First-principles data

Experiment gives unstrained MnSi (B20, P213) an ordered moment of 0.4 μB (for Mn, approximate, helical ordered state). When B20 manganese monosilicide (biaxially strained by +3% in the (111) plane) is calculated with AM05, the mean density of states in a window of roughly ±0.2 eV centred on EF is 0.756 states/eV per atom, the spin polarization around the Fermi energy is -38.34 % and the maximum atom-resolved spin moment is 1.092 μB. We ran DFT-PBEsol on hexagonal VTaC2 (space group P-6) (pressure: 5 GPa) and found that its mean atomic volume is 10.3 A^3/atom.